First-principles data

MoAl2 [I41/amd] (at 2 GPa) was studied in LDA (remark: doubtful: the average over energy may be far from the value at the Fermi level itself, and can even change the other way), where its density of states within about 0.4 eV of the Fermi energy equals 0.782 states/eV per atom. Within PBE, N3 Nb1 Ta2 [P-6m2] is found to have a density of states within about 0.4 eV of the Fermi energy of 0.279 states/eV per atom. Within vdW-DF-C09, Ta5P6 [P63/mcm] is found to have a density of states within about 0.4 eV of the Fermi energy of 0.394 states/eV per atom. Within PBE, B5 N6 Sb1 [P3m1] is found to have a density of states within about 0.4 eV of the Fermi energy of 0.137 states/eV per atom. O8 Ru3 Ta1 [Cmmm] was studied in SCAN, where its density of states within about 0.4 eV of the Fermi energy equals 0.568 states/eV per atom. Within WC, Nb1 S4 Se4 Ta1 W2 [P-6m2] (+0.8% biaxial strain in the (0001) plane) is found to have a density of states within about 0.4 eV of the Fermi energy of 0.398 states/eV per atom. Within PBE, Al3 B5 Sb8 [Imm2] is found to have a density of states within about 0.4 eV of the Fermi energy of 0.259 states/eV per atom. Within GFN1-xTB (tight binding), NbWMo2S8 [Pmm2] (-2% uniaxial strain along [010]) is found to have a density of states within about 0.4 eV of the Fermi energy of 0.321 states/eV per atom, an elastic strain energy of 2.120 meV per atom and a σ_uniaxial (tensile > 0) of -2.018 GPa. Within PBE+D3(BJ), Mo1 S8 Ta2 W1 [P3m1] (at 1 GPa) (remark: doubtful) is found to have a density of states within about 0.4 eV of the Fermi energy of 0.316 states/eV per atom. Within PBE, ZrRe2O8 [P-3m1] (on the lattice of ZrMo2O8) is found to have a density of states within about 0.4 eV of the Fermi energy of 0.412 states/eV per atom. Mo2Si5C7 [R3m] was studied in PBEsol, where its density of states within about 0.4 eV of the Fermi energy equals 0.268 states/eV per atom. ZnNi2O4 [Fd-3m] (no spin) was studied in LDA (remark: doubtful), where its density of states within about 0.4 eV of the Fermi energy equals 0.825 states/eV per atom.